3C-SiC in F-43m, No. 216, Nb_C defect, charge state +3, off-site Nb (interstitial–vacancy-like), free-carrier scattering neglected, defect concentration 1×10²⁰ cm⁻³ / HSE06 (partly with r2SCAN force constants) + T-matrix and Boltzmann transport (remark: the same calculation in r2SCAN missed its lab check on dopants that give free carriers; the defect's scattering is probably a little low; may not be converged in the phonon mesh) / lattice thermal conductivity at 300 K with defect scattering from force-constant changes only: 202 W m⁻¹ K⁻¹
w-AlN, C_N defect, neutral defect, S = 1/2, directionally averaged / HSE06 (partly with r2SCAN force constants) + T-matrix and Boltzmann transport (remark: the same calculation in r2SCAN missed its lab check; leaves out scattering by the defect's spin or reorientation; from a small supercell, whose images affect the defect strongly) / 300 K lattice thermal conductivity at a defect density of 1E17 cm-3: 339 W m⁻¹ K⁻¹ / lattice thermal conductivity at 300 K for a defect concentration of 1 × 10¹⁸ cm⁻³: 333 W m⁻¹ K⁻¹ / lattice thermal conductivity at 300 K for a defect concentration of 1 × 10¹⁹ cm⁻³: 285 W m⁻¹ K⁻¹ / phonon thermal conductivity at 300 K and a defect density of 1 × 10²⁰ cm⁻³: 152 W m⁻¹ K⁻¹ / kL (300 K, defect conc. 1e21 cm⁻³): 46.5 W m⁻¹ K⁻¹
beta-Si₃N₄, Er_Si defect, direction-averaged, defect charge -1, carrier-phonon scattering not included / r2SCAN + T-matrix and Boltzmann transport (remark: this method missed its lab check on dopants that give free carriers; the defect's scattering is probably a little low; this method makes the pure crystal's conductivity far too high) / 300 K lattice thermal conductivity at a defect density of 1E17 cm-3: 203 W m⁻¹ K⁻¹ / lattice thermal conductivity at 300 K for a defect concentration of 1 × 10¹⁸ cm⁻³: 188 W m⁻¹ K⁻¹ / lattice thermal conductivity at 300 K for a defect concentration of 1 × 10¹⁹ cm⁻³: 130 W m⁻¹ K⁻¹ / phonon thermal conductivity at 300 K and a defect density of 1 × 10²⁰ cm⁻³: 49.1 W m⁻¹ K⁻¹
sapphire (Al₂O₃), Mgᵢ defect, charge state +2, free-carrier scattering neglected, defect concentration 1 × 10²⁰ cm⁻³, directionally averaged / r2SCAN + T-matrix and Boltzmann transport (remark: this method missed its lab check on dopants that give free carriers; the defect's scattering is probably a little low) / κph at 300 K for a 20 nm phonon-boundary scattering length: 10.9 W m⁻¹ K⁻¹ / κph at 300 K for a 100 nm phonon-boundary scattering length: 17.8 W m⁻¹ K⁻¹ / κph at 300 K for a 1000 nm phonon-boundary scattering length: 26.8 W m⁻¹ K⁻¹
C in Fd-3m, No. 227, S_C defect, neutral point defects, number density 1·10²⁰ cm⁻³ / HSE06 (partly with r2SCAN force constants) + T-matrix and Boltzmann transport (remark: the same calculation in r2SCAN missed its lab check; from a small supercell, whose images affect the defect strongly; the force constants are rough) / κph at 300 K for a 20 nm phonon-boundary scattering length: 58.1 W m⁻¹ K⁻¹ / κph at 300 K for a 100 nm phonon-boundary scattering length: 138 W m⁻¹ K⁻¹ / κph at 300 K for a 1000 nm phonon-boundary scattering length: 243 W m⁻¹ K⁻¹